Relaxed structures from a DFT study of gaseous V(tBu)Cl3; name: (tert-butyl)trichlorovanadium

They can include metastable forms and fragments. An ion may have rearranged or come apart. Learned potentials proposed many of the starting structures.

The neutral form of V(tBu)Cl3 (4 C, 3 Cl, 9 H and 1 V atoms, doublet), relaxed in ωB97X-D3(BJ):
17
pbc="F F F"
V 0.027 0.454 1.624
C 0.492 -1.54 -0.442
C -0.059 -0.134 -0.259
C 0.945 0.983 -0.534
C -1.434 0.083 -0.871
H -0.237 -2.29 -0.106
H 1.429 -1.693 0.114
H 0.703 -1.717 -1.513
H 1.264 1.561 0.373
H 0.528 1.755 -1.195
H 1.893 0.592 -0.928
H -1.36 0.025 -1.972
H -2.136 -0.691 -0.531
H -1.85 1.068 -0.613
Cl -0.78 2.445 1.951
Cl -1.383 -1.017 2.337
Cl 1.958 0.117 2.564

The cation of V(tBu)Cl3 (4 C, 3 Cl, 9 H and 1 V atoms, charge +1, triplet), relaxed in ωB97X-D3(BJ):
17
pbc="F F F"
V 0.504 1.174 2.158
C 0.41 -1.708 -0.642
C -0.279 -0.405 -0.287
C 0.68 0.782 -0.233
C -1.532 -0.117 -1.089
H -0.288 -2.554 -0.578
H 1.277 -1.906 0.005
H 0.762 -1.633 -1.683
H 1.598 0.569 0.364
H 0.173 1.735 0.042
H 1.085 0.994 -1.234
H -1.24 0.006 -2.144
H -2.241 -0.954 -1.028
H -2.032 0.805 -0.757
Cl -0.387 3.075 2.495
Cl -0.858 -0.605 1.525
Cl 2.367 0.741 3.086

The anion of V(tBu)Cl3 (4 C, 3 Cl, 9 H and 1 V atoms, charge -1, triplet), relaxed in ωB97X-D3(BJ):
17
pbc="F F F"
V -0.25 0.307 1.817
C 0.573 -1.45 -0.356
C 0.025 -0.031 -0.185
C 1.024 1.004 -0.711
C -1.328 0.116 -0.886
H -0.126 -2.204 0.042
H 1.536 -1.577 0.167
H 0.741 -1.682 -1.43
H 1.995 0.926 -0.195
H 0.652 2.032 -0.57
H 1.208 0.858 -1.797
H -1.228 -0.061 -1.979
H -2.065 -0.606 -0.498
H -1.746 1.127 -0.749
Cl -1.06 2.421 2.005
Cl -1.738 -1.254 2.532
Cl 1.787 0.074 2.793

The neutral form of V(tBu)Cl2 (4 C, 2 Cl, 9 H and 1 V atoms, triplet), relaxed in ωB97X-D3(BJ):
16
pbc="F F F"
V 0.259 -1.782 -0.001
C -1.346 -0.096 -0.273
C 0.115 0.202 0.03
C 0.378 0.812 1.402
C 0.881 0.882 -1.098
H -1.68 0.281 -1.25
H -2.036 0.226 0.52
H -1.571 -1.213 -0.354
H 1.453 0.795 1.641
H 0.053 1.869 1.423
H -0.155 0.278 2.203
H 0.709 0.395 -2.07
H 1.966 0.869 -0.902
H 0.576 1.941 -1.189
Cl -0.199 -2.788 1.919
Cl 0.597 -2.67 -2.003

The cation of V(tBu)Cl2 (4 C, 2 Cl, 9 H and 1 V atoms, charge +1, doublet), relaxed in ωB97X-D3(BJ):
16
pbc="F F F"
V 0.496 -1.282 0.069
C -1.495 -0.135 -0.304
C -0.206 0.524 -0.025
C 0.273 0.808 1.365
C 0.762 0.888 -1.11
H -1.897 0.055 -1.307
H -2.25 -0.017 0.484
H -1.349 -1.294 -0.325
H 1.143 0.119 1.617
H 0.732 1.804 1.448
H -0.481 0.65 2.146
H 0.364 0.775 -2.126
H 1.678 0.221 -1.048
H 1.187 1.892 -0.96
Cl 0.152 -2.554 1.739
Cl 0.891 -2.454 -1.662

The anion of V(tBu)Cl2 (4 C, 2 Cl, 9 H and 1 V atoms, charge -1, quartet), relaxed in ωB97X-D3(BJ):
16
pbc="F F F"
V 0.33 -2.054 -0.136
C -1.555 0.287 0.08
C -0.049 0.037 -0.057
C 0.678 0.622 1.154
C 0.467 0.703 -1.337
H -1.79 1.376 0.129
H -1.964 -0.182 0.991
H -2.123 -0.121 -0.778
H 1.769 0.457 1.09
H 0.518 1.723 1.247
H 0.33 0.162 2.096
H -0.032 0.306 -2.242
H 1.551 0.543 -1.47
H 0.289 1.804 -1.33
Cl 2.476 -2.482 -0.928
Cl -0.894 -3.181 1.491
